compound  symmetry  functional  shear modulus [GPa]  Young's modulus [GPa]
Ag1 Ca2 O6 Sb1  P21/m, No. 11  r²SCAN  56  145
Nb3 Te1  Pm-3n, No. 223  r²SCAN  93  237
Hf2 Mn3 Ta1  P63/mmc, No. 194  r²SCAN  72  177
Ga1 La3 O6  Cmc21, No. 36  r²SCAN  47  125
larsenite (PbZnSiO4)  -  r²SCAN  34  86
In1 S4 Sc2  Fd-3m, No. 227  r²SCAN  21  57
Li4MgAl  P3m1  r²SCAN+rVV10  18  45
C2 Co1 Na2 O6  R-3, No. 148  r²SCAN+rVV10  39  102
Au1 La1 Si3 Sr1  Fmmm, No. 69  r²SCAN  56  137
Ta3 W13  Amm2, No. 38  r²SCAN  139  362
Ag2 Pd1  C2/m, No. 12  r²SCAN  40  108
B4 Ta1 V1  P6/mmm, No. 191  r²SCAN+rVV10  229  541
As2 Ca1 Pd2  I4/mmm, No. 139  r²SCAN  30  82
Mo1 Ta7  Cmmm, No. 65  r²SCAN  64  174
ordered Hf0.5Zr0.5Tc  Fm-3m, No. 225  r²SCAN+rVV10  78  207
Na2SnSe3  Cc  r²SCAN+rVV10  6  17
Ir2 O6 Sr1  P-31m, No. 162  r²SCAN  41  109
Pb1 Sc1 Ti2  Cmcm, No. 63  r²SCAN  52  130
ordered Cd0.2Zn0.8Se  I-4m2, No. 119  r²SCAN  26  68
Au1 Hf48 Mg15 N16  Fmm2, No. 42  r²SCAN  79  196
Ge1 Li2 Te4 Zn1  I-4, No. 82  r²SCAN  13  35
K2 S2 Sn1  P21/c, No. 14  r²SCAN+rVV10  9  24
Sc5Hf5Si6  Amm2  r²SCAN+rVV10  78  190
Fe21 O23  P1, No. 1  r²SCAN+U  65  173
Ag1 Cu1 Ge1 Hg1 S4  I-4, No. 82  r²SCAN  22  59
P2 Sr1 Zr1  R-3m, No. 166  r²SCAN+rVV10  56  137
pyrochlore Lu2Ge2O7  Fd-3m  r²SCAN+rVV10  133  335
Bi8 In3 Mo1 Nb4 O28  P1, No. 1  r²SCAN  52  131
K2NiF4-type dicalcium germanate  -  r²SCAN  96  239
Ba1 Li2 Mn1 O8 V2  P-3, No. 147  r²SCAN+U  44  112
Ir2 Si1 Zr1  Cmcm, No. 63  r²SCAN  102  269
Cu1 La1 O8 W2  P-1, No. 2  r²SCAN  38  101